oxidation of Si(SiH₃)₂(OH)-SiH₃ (a cluster analogue of silicon) at its Si-Si linkage by H₂O₂ plus HCl in aqueous media, stepwise oxidation by 1 molar preassociated etchant with 3 added explicit waters
functional: ωB97M-V/SMD//B3LYP-D4
remark: this method missed its lab check
Gibbs energy of the reactant complex relative to the separated reactants (25 °C): 20.1 kJ/mol
Gibbs energy of the first transition state relative to the separated reactants (Si-O forms and H transfer, 25 °C): 102.7 kJ/mol
Gibbs energy of the intermediate relative to the separated reactants (adduct, 25 °C): 97.4 kJ/mol
Gibbs energy of the second transition state relative to the separated reactants (Si-O forms, Si-Si breaks, O-O breaks and 2 H transfers, 25 °C): 115.7 kJ/mol
Gibbs energy of the product complex relative to the separated reactants (25 °C): -511.5 kJ/mol

HF attack on a Si(OSiH₃)₂Cl-OSiH₃ cluster representing SiO₂ with Si–O bond rupture in aqueous medium, extra explicit waters: 3, etchant: 1 M, mechanism: associative
functional: ωB97M-V/SMD//B3LYP-D4
remark: this method missed its lab check
Gibbs energy of the reactant complex relative to the separated reactants (25 °C): 33.9 kJ/mol
Gibbs energy of the first transition state relative to the separated reactants (Si-F forms and 2 H transfers, 25 °C): 52.6 kJ/mol
Gibbs energy of the first intermediate relative to the separated reactants (adduct, 25 °C): 31.4 kJ/mol
Gibbs energy of the second transition state relative to the separated reactants (H transfer, 25 °C): 44.5 kJ/mol
Gibbs energy of the third transition state relative to the separated reactants (Si-O breaks, 25 °C): 50.0 kJ/mol
Gibbs energy of the product complex relative to the separated reactants (25 °C): 37.5 kJ/mol

wet-etch step in which aqueous OH⁻ breaks the Si-O bond of the SiO₂ cluster model Si(OH)₃-OSi(OH)₃, extra explicit waters: 3, etchant: 1 M, mechanism: associative
functional: PBE0-D3(BJ)/SMD//B3LYP-D4
remark: this method missed its lab check
Gibbs energy of the reactant complex relative to the separated reactants (25 °C): -33.2 kJ/mol
Gibbs energy of the first transition state relative to the separated reactants (Si-O forms and H transfer, 25 °C): 16.0 kJ/mol
Gibbs energy of the intermediate relative to the separated reactants (adduct, 25 °C): -0.2 kJ/mol
Gibbs energy of the second transition state relative to the separated reactants (Si-O breaks, 25 °C): 19.5 kJ/mol
Gibbs energy of the product complex relative to the separated reactants (25 °C): -23.0 kJ/mol

aqueous cleavage of the In-O bond of [In(OH)3-OSi(OH)3]⁻ (a cluster model of a silicate of In) by H2O2 (keeping its O-O bond), extra explicit waters: 3, etchant: 1 M, path: new group binds to the metal first
functional: ωB97M-V/C-PCM//B3LYP-D4
remark: this method missed its lab check; includes the metal's uptake of water; the metal may hold too few waters; forms with a further bridge, which can be much lower, were left out
Gibbs energy of the reactant complex relative to the separated reactants (25 °C): -11.7 kJ/mol
Gibbs energy of the first transition state relative to the separated reactants (In-O forms, 25 °C): -8.3 kJ/mol
Gibbs energy of the first intermediate relative to the separated reactants (with the bond whole and a new group other than water on the metal, 25 °C): -14.6 kJ/mol
Gibbs energy of the second transition state relative to the separated reactants (2 H transfers, 25 °C): 20.9 kJ/mol
Gibbs energy of the second intermediate relative to the separated reactants (with the bond whole and a new group other than water on the metal, 25 °C): 9.9 kJ/mol
Gibbs energy of the third transition state relative to the separated reactants (In-O breaks, 25 °C): 22.9 kJ/mol

the aqueous cleavage of the Ge-H bond of GeH(GeH3)2-H (a cluster model of germanium) by water (helped by ethylenediamine), 3 further explicit waters, etchant at 1 mol/L, associative path
functional: PBE0-D3(BJ)/SMD//B3LYP-D4
remark: this method missed its lab check
Gibbs energy of the reactant complex relative to the separated reactants (25 °C): 19.4 kJ/mol
Gibbs energy of the first transition state relative to the separated reactants (Ge-O forms, 25 °C): 129.5 kJ/mol
Gibbs energy of the first intermediate relative to the separated reactants (adduct, 25 °C): 124.7 kJ/mol
Gibbs energy of the second intermediate relative to the separated reactants (with the bond broken and a new group on the center, 25 °C): 129.1 kJ/mol
Gibbs energy of the product complex relative to the separated reactants (25 °C): 29.3 kJ/mol

silicon–hydrogen bond hydrolysis by liquid water for silicon modeled as a SiH(SiH₃)₂-H cluster, associative pathway in pure water, 3 extra explicit H2O
functional: LC-ωPBE-D3(BJ)/SMD//B3LYP-D4
remark: this method missed its lab check
Gibbs energy of the reactant complex relative to the separated reactants (25 °C): 21.9 kJ/mol
Gibbs energy of the intermediate relative to the separated reactants (adduct, 25 °C): 123.0 kJ/mol
Gibbs energy of the second transition state relative to the separated reactants (Si-H breaks and 2 H transfers, 25 °C): 125.9 kJ/mol
Gibbs energy of the product complex relative to the separated reactants (25 °C): -21.3 kJ/mol

aqueous cleavage of the In-O bond of In(OH)2(H2O)-OGa(OH)2(H2O) (a cluster model of an oxide of In, Ga, Zn or Sn, such as IGZO or ITO) by HF, extra explicit waters: 3, etchant: 1 M, path: new group binds to the metal first
functional: r²SCAN-D4/SMD//B3LYP-D4
remark: this method missed its lab check; includes the metal's uptake of water; the metal may hold too few waters; forms with a further bridge, which can be much lower, were left out
Gibbs energy of the reactant complex relative to the separated reactants (25 °C): -74.9 kJ/mol
Gibbs energy of the first transition state relative to the separated reactants (In-F forms and In-O breaks, 25 °C): -38.4 kJ/mol
Gibbs energy of the intermediate relative to the separated reactants (with the bond whole and a new group other than water on the metal, 25 °C): -81.5 kJ/mol
Gibbs energy of the second transition state relative to the separated reactants (In-O breaks, 25 °C): -43.2 kJ/mol
Gibbs energy of the product complex relative to the separated reactants (25 °C): -62.4 kJ/mol

the aqueous oxidation of the Ge-Si bond of GeH-Si at a corner of a ten-atom cage cut from silicon and capped with H, as on a (111) face, with Si elsewhere (a cluster model of SiGe) by HO2⁻, 3 further explicit waters, etchant at 1 mol/L, multistep oxidation
functional: r²SCAN-D4/SMD//B3LYP-D4
remark: this method missed its lab check
Gibbs energy of the reactant complex relative to the separated reactants (25 °C): 27.4 kJ/mol
Gibbs energy of the first transition state relative to the separated reactants (Si-O forms, 25 °C): 41.3 kJ/mol
Gibbs energy of the intermediate relative to the separated reactants (with the bond whole, 25 °C): 6.0 kJ/mol
Gibbs energy of the second transition state relative to the separated reactants (Ge-O forms, Ge-Si breaks and O-O breaks, 25 °C): 10.3 kJ/mol
Gibbs energy of the product complex relative to the separated reactants (25 °C): -382.3 kJ/mol

aqueous cleavage of the Si-O bond of Si(OH)-O at a corner of the prism Si6O9, on the edge between its two triangles, whose other corners bear H (a cluster model of SiO2) by water, associative pathway in pure water, 3 extra explicit H2O
functional: PBE0-D3(BJ)/SMD//B3LYP-D4
remark: this method missed its lab check
Gibbs energy of the reactant complex relative to the separated reactants (25 °C): 10.5 kJ/mol
Gibbs energy of the first transition state relative to the separated reactants (Si-O forms, 25 °C): 50.9 kJ/mol
Gibbs energy of the first intermediate relative to the separated reactants (adduct, 25 °C): 45.0 kJ/mol
Gibbs energy of the second intermediate relative to the separated reactants (adduct, 25 °C): 72.5 kJ/mol
Gibbs energy of the third transition state relative to the separated reactants (Si-O breaks and 2 H transfers, 25 °C): 94.1 kJ/mol
Gibbs energy of the product complex relative to the separated reactants (25 °C): 6.8 kJ/mol

HF attack on an Al(OH)₂(H₂O)-SbH₂ cluster representing AlSb with Al–Sb bond rupture in aqueous medium, extra explicit waters: 3, etchant: 1 M, path: new group binds to the metal first
functional: ωB97M-V/C-PCM//B3LYP-D4
remark: this method missed its lab check; includes the metal's uptake of water; the metal may hold too few waters
Gibbs energy of the reactant complex relative to the separated reactants (25 °C): -20.5 kJ/mol
Gibbs energy of the first transition state relative to the separated reactants (Al-F forms and H transfer, 25 °C): 21.4 kJ/mol
Gibbs energy of the first intermediate relative to the separated reactants (with the bond whole and a new group other than water on the metal, 25 °C): -52.3 kJ/mol
Gibbs energy of the second transition state relative to the separated reactants (Al-Sb breaks, 25 °C): -23.8 kJ/mol
Gibbs energy of the second intermediate relative to the separated reactants (with the bond broken and a new group other than water on the metal, 25 °C): -34.0 kJ/mol
Gibbs energy of the third transition state relative to the separated reactants (H transfer, 25 °C): -29.4 kJ/mol

the aqueous oxidation of the Si-Ge bond of SiHF2-GeH3 (a cluster model of SiGe) by H2O2, 3 further explicit waters, etchant at 1 mol/L, multistep oxidation
functional: LC-ωPBE-D3(BJ)/SMD//B3LYP-D4
remark: this method missed its lab check
Gibbs energy of the reactant complex relative to the separated reactants (25 °C): 30.6 kJ/mol
Gibbs energy of the first transition state relative to the separated reactants (Si-O forms and H transfer, 25 °C): 33.5 kJ/mol
Gibbs energy of the intermediate relative to the separated reactants (adduct, 25 °C): 33.3 kJ/mol
Gibbs energy of the second transition state relative to the separated reactants (Ge-O forms, Si-Ge breaks, O-O breaks and H transfer, 25 °C): 78.1 kJ/mol
Gibbs energy of the product complex relative to the separated reactants (25 °C): -443.6 kJ/mol

acidic hydrolysis of Si(NH₂)₂(OH)-OSiH₃ (a SiON cluster model) at the Si-O bond by H₃O⁺ in aqueous solution, extra explicit waters: 3, etchant: 1 M, mechanism: associative
functional: PBE0-D3(BJ)/SMD//B3LYP-D4
remark: this method missed its lab check
Gibbs energy of the reactant complex relative to the separated reactants (25 °C): -19.3 kJ/mol
Gibbs energy of the first transition state relative to the separated reactants (Si-O forms, 25 °C): 6.1 kJ/mol
Gibbs energy of the first intermediate relative to the separated reactants (adduct, 25 °C): -13.7 kJ/mol
Gibbs energy of the second intermediate relative to the separated reactants (adduct, 25 °C): -4.2 kJ/mol
Gibbs energy of the third transition state relative to the separated reactants (2 H transfers, 25 °C): -7.2 kJ/mol
Gibbs energy of the third intermediate relative to the separated reactants (adduct, 25 °C): -71.0 kJ/mol

Ge-H bond scission by HF in GeH(GeH₃)₂-H (a Ge model cluster) in water, extra explicit H2O: 4, etchant: 1 mol/L, pathway: direct, no adduct
functional: ωB97M-V/C-PCM//B3LYP-D4
remark: this method missed its lab check
Gibbs energy of the reactant complex relative to the separated reactants (25 °C): 47.7 kJ/mol
Gibbs energy of the transition state relative to the separated reactants (Ge-F forms, Ge-H breaks and 5 H transfers, 25 °C): 156.9 kJ/mol
Gibbs energy of the product complex relative to the separated reactants (25 °C): 38.5 kJ/mol

Si–N bond-breaking reaction between H₃PO₄ and Si(NH₂)₂F-NHSiH₃ (silicon nitride in the cluster approximation) under aqueous conditions, extra explicit waters: 3, etchant: 1 M, mechanism: associative
functional: LC-ωPBE-D3(BJ)/SMD//B3LYP-D4
remark: this method missed its lab check
Gibbs energy of the reactant complex relative to the separated reactants (25 °C): 5.5 kJ/mol
Gibbs energy of the first transition state relative to the separated reactants (Si-O forms, 25 °C): 6.5 kJ/mol
Gibbs energy of the first intermediate relative to the separated reactants (adduct, 25 °C): -39.7 kJ/mol
Gibbs energy of the second transition state relative to the separated reactants (2 H transfers, 25 °C): -24.3 kJ/mol
Gibbs energy of the second intermediate relative to the separated reactants (adduct, 25 °C): -60.9 kJ/mol
Gibbs energy of the third transition state relative to the separated reactants (Si-O forms, 25 °C): -37.9 kJ/mol

aqueous cleavage of the Si-O bond of Si(OH)2-O in the ring Si(OH)2O(Si(OH)2O)3 (a cluster model of SiO2) by HF with H3O⁺, 3 additional explicit water molecules, 1 M preassociated etchant, associative pathway
functional: ωB97M-V/C-PCM//B3LYP-D4
remark: this method missed its lab check
Gibbs energy of the reactant complex relative to the separated reactants (25 °C): 11.7 kJ/mol
Gibbs energy of the first transition state relative to the separated reactants (Si-F forms and H transfer, 25 °C): 46.4 kJ/mol
Gibbs energy of the first intermediate relative to the separated reactants (adduct, 25 °C): 22.0 kJ/mol
Gibbs energy of the second intermediate relative to the separated reactants (adduct, 25 °C): 33.3 kJ/mol
Gibbs energy of the third transition state relative to the separated reactants (H transfer, 25 °C): 52.5 kJ/mol
Gibbs energy of the third intermediate relative to the separated reactants (adduct, 25 °C): 35.7 kJ/mol

acidic B–O hydrolysis by H₃O⁺(aq) in borosilicate glass modeled as the B(OH)₂–OSi(OH)₃ cluster, extra explicit waters: 3, etchant: 1 M, mechanism: associative
functional: ωB97M-V/C-PCM//B3LYP-D4
remark: this method missed its lab check; probably too high, as the hydronium must stay beside the bond
Gibbs energy of the reactant complex relative to the separated reactants (25 °C): 32.0 kJ/mol
Gibbs energy of the first transition state relative to the separated reactants (B-O forms, 25 °C): 59.1 kJ/mol
Gibbs energy of the first intermediate relative to the separated reactants (adduct, 25 °C): 58.7 kJ/mol
Gibbs energy of the second intermediate relative to the separated reactants (adduct, 25 °C): 66.4 kJ/mol
Gibbs energy of the third transition state relative to the separated reactants (B-O breaks and H transfer, 25 °C): 77.6 kJ/mol
Gibbs energy of the product complex relative to the separated reactants (25 °C): 40.6 kJ/mol

aqueous-phase scission of the tantalum–oxygen bond in TaO(OH)₂-OTaO(OH)₂ (a molecular model for Ta₂O₅) by the Cl⁻ ion, extra explicit waters: 3, etchant: 1 M, path: new group binds to the metal first
functional: ωB97M-V/SMD//B3LYP-D4
remark: this method missed its lab check; includes the metal's uptake of water; the metal may hold too few waters; forms with a further bridge, which can be much lower, were left out
Gibbs energy of the reactant complex relative to the separated reactants (25 °C): -75.1 kJ/mol
Gibbs energy of the first transition state relative to the separated reactants (Ta-Cl forms, 25 °C): -44.7 kJ/mol
Gibbs energy of the intermediate relative to the separated reactants (with the bond whole and a new group other than water on the metal, 25 °C): -67.4 kJ/mol
Gibbs energy of the second transition state relative to the separated reactants (Ta-O breaks, 25 °C): -19.7 kJ/mol
Gibbs energy of the product complex relative to the separated reactants (25 °C): -30.5 kJ/mol

Si–Cl cleavage step in the wet etching of SiO₂ containing residual Cl by aqueous HF₂⁻ (cluster model Si(OSiH₃)(OH)₂-Cl), extra explicit waters: 3, etchant: 1 M, mechanism: associative
functional: PBE0-D3(BJ)/SMD//B3LYP-D4
remark: this method missed its lab check
Gibbs energy of the reactant complex relative to the separated reactants (25 °C): -0.7 kJ/mol
Gibbs energy of the first transition state relative to the separated reactants (Si-F forms, 25 °C): 34.1 kJ/mol
Gibbs energy of the intermediate relative to the separated reactants (adduct, 25 °C): 5.2 kJ/mol
Gibbs energy of the second transition state relative to the separated reactants (Si-Cl breaks, 25 °C): 11.1 kJ/mol
Gibbs energy of the product complex relative to the separated reactants (25 °C): -56.0 kJ/mol

the aqueous cleavage of the Si-Ge bond of Si(GeH3)F2-GeH3 (a cluster model of SiGe) by HF, 3 further explicit waters, etchant at 1 mol/L, associative path
functional: ωB97M-V/SMD//B3LYP-D4
remark: this method missed its lab check
Gibbs energy of the reactant complex relative to the separated reactants (25 °C): 25.9 kJ/mol
Gibbs energy of the first transition state relative to the separated reactants (Si-F forms and H transfer, 25 °C): 29.6 kJ/mol
Gibbs energy of the first intermediate relative to the separated reactants (adduct, 25 °C): 17.4 kJ/mol
Gibbs energy of the second transition state relative to the separated reactants (Si-Ge breaks, 25 °C): 62.0 kJ/mol
Gibbs energy of the second intermediate relative to the separated reactants (with the bond broken and a new group on the center, 25 °C): 55.7 kJ/mol
Gibbs energy of the product complex relative to the separated reactants (25 °C): -78.0 kJ/mol

the aqueous cleavage of the Ge-Ge bond of GeHF2-GeH3 (a cluster model of germanium) by HF, 3 further explicit waters, etchant at 1 mol/L, associative path
functional: r²SCAN-D4/SMD//B3LYP-D4
remark: this method missed its lab check
Gibbs energy of the reactant complex relative to the separated reactants (25 °C): 26.9 kJ/mol
Gibbs energy of the first intermediate relative to the separated reactants (adduct, 25 °C): 18.7 kJ/mol
Gibbs energy of the second intermediate relative to the separated reactants (with the bond broken and a new group on the center, 25 °C): 149.3 kJ/mol
Gibbs energy of the product complex relative to the separated reactants (25 °C): 12.2 kJ/mol

the aqueous oxidation of the Si-Si bond of SiH2-SiH2 in the ring SiH2(SiH2)3 (a cluster model of amorphous silicon) by peracetic acid, 3 further explicit waters, etchant at 1 mol/L, multistep oxidation
functional: r²SCAN-D4/SMD//B3LYP-D4
remark: this method missed its lab check
Gibbs energy of the reactant complex relative to the separated reactants (25 °C): 28.7 kJ/mol
Gibbs energy of the intermediate relative to the separated reactants (with the bond whole, 25 °C): 65.1 kJ/mol
Gibbs energy of the second transition state relative to the separated reactants (Si-O forms, Si-Si breaks, O-O breaks and 2 H transfers, 25 °C): 55.2 kJ/mol
Gibbs energy of the product complex relative to the separated reactants (25 °C): -491.5 kJ/mol

TiF₃-NH₂ + HF/H₃O⁺ reaction (aq, Ti–N cleavage, cluster model of oxidized Ti nitride surface), explicit solvation by 3 extra waters, 1 molar etchant in preassociated form, bond from metal to entering group formed first
functional: ωB97M-V/C-PCM//B3LYP-D4
remark: this method missed its lab check; includes the metal's uptake of water; the metal may hold too few waters
Gibbs energy of the reactant complex relative to the separated reactants (25 °C): -104.1 kJ/mol
Gibbs energy of the first transition state relative to the separated reactants (Ti-F forms and H transfer, 25 °C): -56.7 kJ/mol
Gibbs energy of the intermediate relative to the separated reactants (with the bond whole and a new group other than water on the metal, 25 °C): -133.2 kJ/mol
Gibbs energy of the second transition state relative to the separated reactants (Ti-N breaks and H transfer, 25 °C): -60.3 kJ/mol
Gibbs energy of the product complex relative to the separated reactants (25 °C): -194.1 kJ/mol

the aqueous cleavage of the Si-O bond of Si(OH)3-OSiH3 (a cluster model of SiO2) by water, no further explicit waters, etchant at 1 mol/L, associative path
functional: LC-ωPBE-D3(BJ)/SMD//B3LYP-D4
remark: this method missed its lab check
Gibbs energy of the reactant complex relative to the separated reactants (25 °C): 9.9 kJ/mol
Gibbs energy of the first transition state relative to the separated reactants (Si-O forms, 25 °C): 104.8 kJ/mol
Gibbs energy of the intermediate relative to the separated reactants (adduct, 25 °C): 100.0 kJ/mol
Gibbs energy of the second transition state relative to the separated reactants (Si-O breaks and H transfer, 25 °C): 142.9 kJ/mol
Gibbs energy of the product complex relative to the separated reactants (25 °C): 31.1 kJ/mol

aqueous-phase Ge–O hydrolysis of Ge(OH)₃-OSiH₃, a cluster mimicking the oxide on SiGe, with H₃O⁺ as the acid, extra explicit waters: 3, etchant: 1 M, mechanism: associative
functional: PBE0-D3(BJ)/SMD//B3LYP-D4
remark: this method missed its lab check; probably too high, as the hydronium must stay beside the bond
Gibbs energy of the reactant complex relative to the separated reactants (25 °C): 22.3 kJ/mol
Gibbs energy of the first transition state relative to the separated reactants (Ge-O forms, 25 °C): 49.3 kJ/mol
Gibbs energy of the first intermediate relative to the separated reactants (adduct, 25 °C): 46.5 kJ/mol
Gibbs energy of the second intermediate relative to the separated reactants (adduct, 25 °C): 60.0 kJ/mol
Gibbs energy of the third transition state relative to the separated reactants (Ge-O breaks and H transfer, 25 °C): 60.0 kJ/mol
Gibbs energy of the product complex relative to the separated reactants (25 °C): 39.4 kJ/mol